DFT results

compound  space group  theory  surface energy of the lowest termination of the easiest face [J/m²]  work function of the lowest termination of the easiest face [eV]
Ti2Ni3Ir3  No. 47  r2SCAN  2.53  4.91
Ti8C5  No. 166  r2SCAN  1.95  3.63